Simulation summary

formula	theory	remark	result
TiAl(110) [P4/mmm]/LaCuOSe(102) [P4/nmm]	r2SCAN+rVV10 with HSE06 band edges	this method failed a lab check: a barrier's change between two metals on one substrate	n-SBH 1.31 eV; p-SBH 1.32 eV
TiN(001) in contact with lithium niobate-structured LiTaO3(10−10)	r2SCAN+rVV10	-	interfacial spacing d 1.80 Å
MoO2(101) [P42/mnm] grown on CoSi2(111) [Fm-3m]	r2SCAN+rVV10	-	ideal work of separation 1.97 J m-2; d_min (film–substrate) 1.68 Å
AuBr(001) [P42/ncm] grown on Si(100) [Fd-3m], lattice match 3	r2SCAN+rVV10 with HSE06 band edges	-	valence band lineup (AuBr measured from Si) -0.198 eV; conduction band lineup (AuBr measured from Si) 1.19 eV
TiN(100) [Fm-3m] grown on TaN(100) [Fm-3m]	r2SCAN+rVV10	-	ideal work of separation 3.69 J m-2; d_min (film–substrate) 2.12 Å; contact potential -0.164 eV
SrCO3(100) [Pnma] grown on Si(111) [Fd-3m]	r2SCAN+rVV10	-	d_min (film–substrate) 1.79 Å
RuAs2(001) [Pnnm] grown on Ge(110) [Fd-3m], lattice match 3	r2SCAN+rVV10	-	ideal work of separation 2.16 J m-2; d_min (film–substrate) 2.48 Å; dipole-induced potential shift at the interface -0.0613 eV
vertical WSSe/ZrSeS heterostructure of monolayers	r2SCAN+rVV10 with HSE06 band edges	-	conduction band lineup (WSSe measured from ZrSeS) 1.51 eV
GaSb–In0.5625Al0.4375As0.9375Sb0.0625 heterointerface, coherently strained to (001)-oriented In0.5625Al0.4375As0.9375Sb0.0625	HSE06 + SOC	-	conduction band lineup (In0.5625Al0.4375As0.9375Sb0.0625 measured from GaSb) -0.499 eV; valence band lineup (GaSb measured from In0.5625Al0.4375As0.9375Sb0.0625) 0.973 eV; calculated Eg(GaSb) 0.684 eV; calculated Eg(In0.5625Al0.4375As0.9375Sb0.0625) 1.16 eV
Pnma ZrPtGe(001) on Fm-3m Cu(111)	r2SCAN+rVV10	-	ideal work of separation 3.10 J m-2; d_min (film–substrate) 2.42 Å; contact potential -0.383 eV
BeSe(110) [F-43m] grown on ZnS(110) [F-43m]	r2SCAN+rVV10	-	ideal work of separation 1.44 J m-2; d_min (film–substrate) 2.09 Å; dipole-induced potential shift at the interface 0.182 eV
P4/mbm Mo3B2(201) on Fm-3m PbS(110)	r2SCAN+rVV10 with HSE06 band edges	this method failed a lab check: a barrier's change between two metals on one substrate	p-SBH 0.509 eV